Simulation summary

NO₂ScTi (space group I2₁2₁2₁); HSE06; formation energy per atom: -2.77 eV atom⁻¹